Simulation summary

## Pbca ZrO₂ doped with Ta on 12.5% of cation sites, charge-compensated by vacancies on 3.12% of cation sites, no applied stress, one SQS realization with cell contents Zr₂₇Ta₄O₆₄
r2SCAN+rVV10 results
effective coordination number of Ta: 6.4
mean bond length of Ta: 2.039 Å
effective coordination number of Zr: 6.8
mean bond length of Zr: 2.145 Å
effective coordination number of O: 3.3
mean bond length of O: 2.126 Å

## P21/c-phase ZrO₂ with 3.12% of the cation sites taken by Ta and 1.56% of the anion sites taken by N, no applied stress, one SQS realization with cell contents Zr₃₁TaO₆₃N
r2SCAN+rVV10 results
effective coordination number of Ta: 6.5
mean bond length of Ta: 2.061 Å
effective coordination number of Zr: 6.7
mean bond length of Zr: 2.143 Å
effective coordination number of O: 3.4
mean bond length of O: 2.140 Å

## perovskite-structured NaTaO₃, epitaxial (001) film, in-plane biaxial strain of 0%, orthorhombic Pnma
r2SCAN+rVV10 results
remark: not checked against measurements
effective coordination number of Ta: 6
largest displacement of Ta from its ideal site: 0.00 Å
largest displacement of O from its ideal site: 0.43 Å

## antipolar orthorhombic (Pbca) HfO2 with Ta on 12.5% of the cation sites and compensating vacancies on 3.12% of the cation sites, stress-free, one quasi-random Hf27Ta4O64 cell
r2SCAN+rVV10 results
effective coordination number of Ta: 6.4
mean bond length of Ta: 2.037 Å
effective coordination number of Hf: 6.8
mean bond length of Hf: 2.130 Å
effective coordination number of O: 3.3
mean bond length of O: 2.113 Å